Computed values

## Co2ZnGe(110) surface (P4/mmm, #123), 10.0 Å thick
optB86b-vdW results
density of states within about 0.2 eV of the Fermi energy: 0.733 states/eV per atom